Calculated properties

NbW (R-3m); SevenNet-0 (machine-learned potential) (remark: doubtful: it relaxed to a cell whose proportions differ from the given one's by over 8%); energy difference ΔE with respect to the Cmmm phase 82.40 meV atom⁻¹
CoAg (R-3m); DFT-LDA (remark: doubtful: it includes the strain energy of another functional's geometry); energy difference ΔE with respect to the Cmmm phase -63.27 meV atom⁻¹
MnFe3 (P4/mmm); AM05 (remark: doubtful: it includes the strain energy of another functional's geometry); energy difference ΔE with respect to the Cmmm phase 8.38 meV atom⁻¹
FeCoPt2 (P4/mmm); EAM (force field); energy difference ΔE with respect to the Cmmm phase 0.39 meV atom⁻¹
CdIn (Pm-3m); PET-OMAD-S (machine-learned potential); energy difference ΔE with respect to the Cmmm phase 21.74 meV atom⁻¹
MoAg (Pm-3m); GGA-PBEsol (remark: doubtful: it includes the strain energy of another functional's geometry); energy difference ΔE with respect to the Cmmm phase 464.6 meV atom⁻¹
WMo (R-3m); PET-OMat-S (machine-learned potential); energy difference ΔE with respect to the Cmmm phase 391.3 meV atom⁻¹
SbNbO4 (P21/c); SevenNet-0 (machine-learned potential); energy difference ΔE with respect to the Cmmm phase -154.3 meV atom⁻¹
CoFe (R-3m); WC (remark: doubtful: it includes the strain energy of another functional's geometry); energy difference ΔE with respect to the Cmmm phase 65.17 meV atom⁻¹
bismuth tantalate (I41/amd); TPSS (remark: doubtful: it includes the strain energy of another functional's geometry); energy difference ΔE with respect to the Cmmm phase -0.96 meV atom⁻¹
zirconium monosilicide (Cmmm), relaxed from a Pmm2 structure; MACE-MPA-0 (machine-learned potential); energy difference ΔE with respect to the Cmmm phase 0.00 meV atom⁻¹
Mg3ZnO4 (P4/mmm); GGA-PBEsol (remark: doubtful: it includes the strain energy of another functional's geometry); energy difference ΔE with respect to the Cmmm phase 0.38 meV atom⁻¹